DFT results

crystal, space group, functional, result
La8CoNi2, C2/m, DFT (r2SCAN), magnetic moment on the cobalt atom 0.04 Bohr magnetons
BaMoCl6, R-3, r²SCAN+U+rVV10, magnetic moment on the molybdenum atom 1.46 Bohr magnetons
NaTl2PuI6, R3, r²SCAN+U, magnetic moment on the plutonium atom 4.93 Bohr magnetons
CeSc3S6, P2_1/m, DFT (r2SCAN), magnetic moment on the cerium atom 0.96 Bohr magnetons
MnNi6As, P4/mmm, DFT (r2SCAN), magnetic moment on the manganese atom 3.57 Bohr magnetons; magnetic moment on the arsenic atom 0.04 Bohr magnetons
ScRhPt6, P4/mmm, DFT (r2SCAN), magnetic moment on the rhodium atom 1.04 Bohr magnetons
Rh3Pt2Cu, C2/m, DFT (r2SCAN), magnetic moment on the copper atom 0.11 Bohr magnetons
La3Fe13B2, P6/mmm, DFT (r2SCAN), magnetic moment on the boron atom -0.21 Bohr magnetons
KCuOsCl6, C2, r²SCAN+rVV10, magnetic moment on the copper atom 0.39 Bohr magnetons; magnetic moment on the osmium atom 0.86 Bohr magnetons
K3Ce2PaS6, C2/m, r²SCAN+rVV10, magnetic moment on the cerium atom 1.11 Bohr magnetons; magnetic moment on the protactinium atom 1.14 Bohr magnetons
Ni2Pt8Ge, C2/m, DFT (r2SCAN), magnetic moment on the nickel atom 1.10 Bohr magnetons
LiPb2OsO6, P2_1/c, DFT (r2SCAN), magnetic moment on the osmium atom 0.50 Bohr magnetons
Sc2MnPd5, Pbam, DFT (r2SCAN), magnetic moment on the manganese atom 4.12 Bohr magnetons
EuHPO4, P2_1/c, DFT (r2SCAN), magnetic moment on the europium atom 6.77 Bohr magnetons
RbNp(AsO4)2, R-3, DFT (r2SCAN), magnetic moment on the neptunium atom 1.85 Bohr magnetons
KTl2TiBr6, P-1, r²SCAN+U+rVV10, magnetic moment on the titanium atom 0.88 Bohr magnetons
VHP2O7, P2_1, r²SCAN+U, magnetic moment on the vanadium atom 1.51 Bohr magnetons
CuNpF6, P-1, r²SCAN+U, magnetic moment on the copper atom -0.79 Bohr magnetons; magnetic moment on the neptunium atom 2.53 Bohr magnetons
Co2VSe4, C2/m, DFT (r2SCAN), magnetic moment on the cobalt atom 0.75 Bohr magnetons; magnetic moment on the vanadium atom 1.89 Bohr magnetons
UNpO4, R-3m, r²SCAN+U, magnetic moment on the uranium atom 1.70 Bohr magnetons; magnetic moment on the neptunium atom 2.72 Bohr magnetons
NaCdNpBr6, P-31c, r²SCAN+U, magnetic moment on the neptunium atom 3.78 Bohr magnetons
CuSc2(P2O7)2, P2_1/c, DFT (r2SCAN), magnetic moment on the copper atom 0.70 Bohr magnetons
YCrF7, P2_1/c, r²SCAN+U, magnetic moment on the chromium atom 1.62 Bohr magnetons
Pb3CuGe5O14, C2/c, r²SCAN+U, magnetic moment on the copper atom 0.71 Bohr magnetons
Rb2Mn(HPO4)(H2PO4)F2, P2_1, r²SCAN+U, magnetic moment on the manganese atom 3.28 Bohr magnetons
EuHAt, P4/nmm, r²SCAN+rVV10, magnetic moment on the europium atom 6.71 Bohr magnetons; magnetic moment on the astatine atom -0.04 Bohr magnetons
FrK2CrO4, I-42m, r²SCAN+U, magnetic moment on the chromium atom 0.78 Bohr magnetons
BaVSe2S, Amm2, DFT (r2SCAN), magnetic moment on the vanadium atom 1.30 Bohr magnetons; magnetic moment on the sulfur atom -0.12 Bohr magnetons
NiPd2Au, R-3m, DFT (r2SCAN), magnetic moment on the nickel atom 1.17 Bohr magnetons; magnetic moment on the palladium atom 0.22 Bohr magnetons
Ba5Ga2Bi, I4/mcm, DFT (r2SCAN), magnetic moment on the gallium atom 0.07 Bohr magnetons
SrScSb, I4/mmm, r²SCAN+rVV10, magnetic moment on the scandium atom 0.50 Bohr magnetons
VCo5Ni6, Immm, DFT (r2SCAN), magnetic moment on the vanadium atom -0.74 Bohr magnetons